When SnPdAu2 (I-4m2, no. 119) is calculated with DFT-r2SCAN, the first-neighbor distance r(Au–Pd) is 2.91 Å and the first-neighbor distance r(Au–Sn) is 2.91 Å.

When Al2PdNi9 (P4/mmm, no. 123) is calculated with DFT-r2SCAN, the first-neighbor distance r(Ni–Al) is 2.49 Å, the distance between nearest nickel atoms is 2.49 Å and the first-neighbor distance r(Ni–Pd) is 2.52 Å.

When BaSbTeO6 (P312, no. 149) is calculated with DFT-r2SCAN, the first-neighbor distance r(Sb–O) is 2.00 Å, the first-neighbor distance r(Te–O) is 2.06 Å and the first-neighbor distance r(Ba–O) is 2.73 Å.

We ran DFT-r2SCAN on Sr13Mg2 (P-1) and found that its first-neighbor distance r(Sr–Mg) is 3.65 Å and its distance between nearest strontium atoms is 3.84 Å.